DFT results

At the DD-PBE0 on HSE06 geometries level, P on Si's site next to interstitial C in 4H-SiC [P63mc] (4H polytype, charge +1, spin 1, on the hexagonal site of Si, about Cs symmetry, nucleus: C with 1 P at 1.82 Å and 3 Si at 1.92 to 1.94 Å, 3.3 Å from the atom with the most spin, mean of 2 alike) shows an isotropic HFCC for ¹³C of 15.9 MHz, a dipolar ¹³C hyperfine coupling constant T (A∥ = a_iso + 2T) of 1.76 MHz and a net spin within the atom's Voronoi cell of 0.032 electrons.